PBEsol on r²SCAN+rVV10 geometries run on a free-standing (101) film of 8 cation layers cut from polar orthorhombic (Pca21) ZrO2, polar axis c, at -3% biaxial strain, with 1 × (OH⁻ added on the positive face and H⁺ added on the negative face) per 35 Å² cell (remark: not checked against measurements; rough, as the bare film leaves this phase) finished: adsorption energy ΔE_ads of H2O on the bare slab, normalized per pair of surface charges added (negative if stabilizing) = -2.665 eV
r²SCAN+rVV10 run on a free-standing (001) film of 6 cation layers cut from polar orthorhombic (Pca21) HfO2, polar axis c, with 1 H2O taken up on each face per 26 Å² cell, faces named by its polarization as cut (remark: this method missed its lab check; the film left that phase as it relaxed, and what it became depends on the search; rough, as the bare film leaves this phase) finished: average adsorption energy E_ads per H2O molecule, referenced to the clean slab (negative if favourable) = -1.497 eV
one-shot HSE06 on r²SCAN+rVV10 orbitals and geometries run on T-phase (P42/nmc) Hf0.5Zr0.5O2 (112) film with 8 layers of metal ions and vacuum on both sides, hkl relative to a 3.6 Å × 3.6 Å × 5.2 Å cell, alternating Hf and Zr cation planes, each surface covered with 3 H2O per 37 Å² cell (remark: the same calculation in r2SCAN+rVV10 missed its lab check; it may have no barrier to the lower form; rough, as the bare film leaves this phase; only metastable) finished: average adsorption energy E_ads per H2O molecule, referenced to the clean slab (negative if favourable) = -1.272 eV